Simulation summary

## the transition state of the gas-phase protolysis SiH2I2 + (CH3)2NNH2 → SiH2INHN(CH3)2 + HI, singlet path
ωB97X-D3(BJ) results
H···I separation in the nascent bond: 1.81 angstrom
Mayer bond order of the developing hydrogen–iodine bond: 0.73